Calculated properties

Within r2SCAN, KNbO3 (potassium niobate) (Amm2, no. 38) is found to have a powder SHG coefficient of 14.7 pm/V, a largest second-harmonic generation d coefficient for all-parallel polarisations of 20.2 pm/V and a nonlinear optical Miller delta δM of 0.249 pm/V.
Within r2SCAN, MoSe2 (molybdenum diselenide) (P-6m2, no. 187) is found to have a powder SHG coefficient of 1.07 pm/V, a largest second-harmonic generation d coefficient for all-parallel polarisations of 1.55 pm/V and a nonlinear optical Miller delta δM of 0.001 pm/V.